Computed values

| Formula | Case | Method | Remark | Result |
|---|---|---|---|---|
| bare (100) face of TiN | reaction [C6H5N]H* + Mn(iPr-amd)2 → [C6H5N]Mn(iPr-amd)* + HiPr-amd (Mn(iPr-amd)2 = bis(N,N'-diisopropylacetamidinato)manganese) at a full inhibitor layer of aniline (bound by aniline → C6H6N* + ½ H2; 4.5 per nm²), less one molecule per cell,, 1.78 nm² cell, gas at 10 Pa | transition-state theory on rev-vdW-DF2//r²SCAN+rVV10 | not checked against measurements; a higher saddle may lie on the way; an unconfirmed saddle; the separated products may be too high; with estimated vibrations | log10(r_net / s⁻¹) per site at 150 °C, competing reactions neglected -33.4; log10(r_net / s⁻¹) per site at 250 °C, competing reactions neglected -27.9; log10(r_net / s⁻¹) per site at 350 °C, competing reactions neglected -24.2 |
| amorphous HfO₂ film surface with an areal OH density of 6.7/nm² | reaction O-H* + Hf(NO3)4 → O-Hf(NO3)3* + HNO3 at a full inhibitor layer of (dimethylamino)trimethylsilane (bound by SiMe3(NMe2) + H* → SiC3H9* + C2H7N; 2.5 per nm²), less one molecule per cell,, 1.19 nm² cell, gas at 10 Pa | transition-state theory on rev-vdW-DF2//r²SCAN+rVV10 | not checked against measurements; from a constrained structure, not a true saddle; one patch of a glass that a learned potential made; the true top may be higher; with estimated vibrations | E_a(from adsorbed state, 250 °C) in the Arrhenius rate law 1.32 eV; log10(k/s⁻¹) from the adsorbed state at 250 °C 1.2; base-10 logarithm of the reactive sticking coefficient, 250 °C -5.1 |
| amorphous SiO₂ film surface with an areal OH density of 4.1/nm² | tetrakis(dimethylamido)molybdenum adsorbed on a full inhibitor layer of bis(dimethylamino)dimethylsilane (bound by SiMe2(NMe2)2 + H* → SiC4H12N* + C2H7N; 2.1 per nm²), less one molecule per cell,, 1.45 nm² cell, gas at 10 Pa | transition-state theory on rev-vdW-DF2//r²SCAN+rVV10 | not checked against measurements; one patch of a glass that a learned potential made; the reference layer relaxed to a lower form; the slab has a lower form; with estimated vibrations | log10 of the equilibrium fractional coverage by the intact molecule at 250 °C, ignoring reactions -9.3 |
| bare (110) face of tungsten | reaction [C6H6N]* + HfCp2Cl2 → Cl* + [C6H6N]Hf(C5H5)2Cl* (HfCp2Cl2 = dichlorobis(cyclopentadienyl)hafnium) at a full inhibitor layer of aniline (bound by aniline → C6H6N* + ½ H2; 2.7 per nm²), 1.48 nm² cell | r²SCAN+rVV10 | an unconfirmed saddle | r‡(Hf–N) for the reacting atoms 2.86 Å; r‡(Hf–Cl) for the reacting atoms 2.55 Å; r‡(Cl–W) for the reacting atoms 3.55 Å; r‡(N–W) for the reacting atoms 3.58 Å |
| bare (0001) face of ruthenium | reaction NiCp2 → C10H9Ni* + H* (by C-H scission; NiCp2 = bis(cyclopentadienyl)nickel) at a full inhibitor layer of aniline (bound by aniline → C6H6N* + ½ H2; 1.9 per nm²), 1.57 nm² cell | optB88-vdW//r²SCAN+rVV10 | not checked against measurements | final-state energy with products adsorbed, relative to reactants at infinite separation -1.40 eV |
| bare (111) face of copper | reaction HfCp2Me2 → HfC11H13* + CH3* (HfCp2Me2 = bis(cyclopentadienyl)dimethylhafnium) at a full inhibitor layer of pyridine (bound by pyridine → C5H4N* + ½ H2; 4.7 per nm²), less one molecule per cell,, 1.48 nm² cell, gas at 10 Pa | transition-state theory on r²SCAN+rVV10 | not checked against measurements; a surface atom is drawn up, over an unknown barrier; from a constrained structure, not a true saddle; the final products' energy is unknown; with estimated vibrations | log10(r_net / s⁻¹) per site at 150 °C, competing reactions neglected -39.1; log10(r_net / s⁻¹) per site at 250 °C, competing reactions neglected -32.0; log10(r_net / s⁻¹) per site at 350 °C, competing reactions neglected -27.2 |
| OH- and H-passivated Si(100)-(2×1) with one of each on every dimer and the OH groups lined up on a single side of the row | reaction Si-H* + MoCl5 → Si-Cl* + MoHCl4, 1.18 nm² cell, gas at 10 Pa | transition-state theory on HSE06-D3(BJ)//r²SCAN+rVV10 | r2SCAN+rVV10 missed its lab check on sticking probabilities; a lower path may exist; a lower, reacted state exists; includes a surface proton's move; with estimated vibrations | log10(r_net / s⁻¹) per site at 150 °C, competing reactions neglected -0.4; log10(r_net / s⁻¹) per site at 250 °C, competing reactions neglected 2.5; log10(r_net / s⁻¹) per site at 350 °C, competing reactions neglected 3.6; log10(r_net / s⁻¹) per site at 450 °C, competing reactions neglected 3.2 |